When Bi2Sc3ZrLa4Sb2 (space group C2) is calculated with HSEsol, the volume is 28.3 Å³/atom. When Hg3Zn3Se2Te4 (space group Pmm2) is calculated with B3LYP, the calculated width of the largest electronic gap close to EF is 0.823 eV and the calculated ε(lowest unoccupied) − ε(highest occupied) is 0.823 eV. When the (001) surface plane of KAsF6 (space group C2/m) (4.2 Å thick) is calculated with HSE06, the ionization potential is 11.10 eV. We ran HSE06+D3(BJ) on TiZrSe4 (space group P2/m) and found that its N(E) within ~0.4 eV of EF is 0.089 states/eV per atom.